a-SnO2, reaction Sn-O + HCl → Sn-Cl + H-O of one molecule with one Sn-O bond, in the product formed at one 2.05 Å bond chosen for its low-lying saddle point, between the attacked Sn (bonded to 5 O) and the leaving O (bonded to 3 Sn, at 106° and 126° to the bond) by r²SCAN+rVV10 (remark: a learned potential made the glass; other bonds change too; the molecule falls apart with no barrier; the attacked bond doesn't fully break) → Bader charge of the attacked Sn 2.48 e, Bader charge of the leaving O -1.30 e, Bader charge of the molecule's Cl -0.61 e, Bader charge of the transferred H 0.64 e
a-ZnSnO3, reaction Sn-O + H2O → Sn-OH + H-O of one molecule with one Sn-O bond, at one 2.02 Å bond picked for a low transition state, with the attacked Sn bonded to 5 O, and the leaving O to 1 Zn and 2 Sn at angles of 117° and 141° to the bond, before the molecule comes by r²SCAN+rVV10 (remark: a learned potential made the glass) → Bader charge of the attacked Sn 2.50 e, Bader charge of the leaving O -1.28 e